When a Cl atom (bonded to Hf of the surface; accepting an H bond from N) of reacted Cl2 (split into Cl (on Hf) and Cl (on N)) on amine-functionalized monoclinic HfO₂(001) bearing 3.8 bridging NH₂ and 3.8 bridging OH groups per square nanometer (at a coverage of 0.95/nm²) is calculated with PBEsol ΔSCF on r2SCAN+rVV10 geometries (remark: not checked against measurements; the surface is metastable, as it has a lower form; other products may be lower), the Cl 2p3/2 binding energy minus that of Cl bonded to Cl in gaseous Cl₂ is -5.66 eV. We ran PBEsol ΔSCF on r2SCAN+rVV10 geometries on a Cl atom (in Cl2HOV; bonded to V; one of 2 alike) of the adsorbed product of the step O-VCl3* + H2O → O-VCl2(OH)* + HCl (earlier: VCl4 binds at O-H and loses Cl as HCl) on α-cristobalite SiO₂(101) surface with 4.9 single silanol groups per nm² (at a coverage of 0.61/nm²) (remark: not checked against measurements; the product may have lower forms) and found that its Cl 2p3/2 binding energy minus that of Cl bonded to H in gaseous HCl is -2.76 eV.